First-principles data

Formula, Symmetry, Theory, Result
Pd₂Ta, C2/m, HSE06 hybrid DFT, average DOS within approximately ±0.4 eV of the Fermi level 0.455 states/eV per atom
Ta2Ni4Al5Ge, I4/mmm, r2SCAN meta-GGA, calculated density 8.334 g/cm3; average distance from each atom to its closest neighbor 2.538 Å; cell length a 4.000 Å; cell length c 20.03 Å; average bond length from Al to its 4 closest atoms 2.489 Å; average bond length from Ge to its 4 closest atoms 2.471 Å
Cd₆SSe₅, P3m1, r2SCAN meta-GGA, calculated smallest valence-to-conduction band gap at the same k-point 1.117 eV
CoIn₂Ni₂, P3m1, r2SCAN meta-GGA, average DOS within approximately ±0.2 eV of the Fermi level 0.670 states/eV per atom; spin polarisation of the electronic states near the Fermi level -30.57 %; largest single-site spin moment (m_max) 1.741 μ_B